Calculated properties

ScTaGa2As2 in F222, (110) surface, 4.4 Å film by DFT (PBEsol) -> E_vac − E_F 4.19 eV
IrPtO4 in P-421m, #113, (100)-oriented surface, 4.6 Å thick layer by DFT (PBE) -> E_vac − E_F 6.44 eV
Pb2SSe in R-3m, #166, (11-20)-oriented surface, 6.5 Å thick layer by DFT (PBE) -> E_vac − E_F 4.35 eV
ε-iron monosilicide, (001)-oriented surface, 8.8 Å thick layer by DFT (PBE) -> E_vac − E_F 4.47 eV